Simulation summary

trigonal CrFeO₆W (No. 149) was studied in r²SCANh, where its computed band gap Eg equals 2.12 eV. tetragonal ordered In₀.₅Ga₀.₂₅Al₀.₂₅P (No. 121) was studied in HSE06, where its computed band gap Eg equals 2.18 eV. Measurements on In0.5Ga0.25Al0.25P (alloy, F-43m) find a band gap of 2.25 eV (disordered alloy, at direct-indirect crossover composition). Within r2SCAN, monoclinic CaGe₂N₂Sr₂ (No. 11) is found to have a computed band gap Eg of 0.00 eV. tetragonal phosphorus oxynitride (No. 76) was studied in HSE06, where its computed band gap Eg equals 7.25 eV.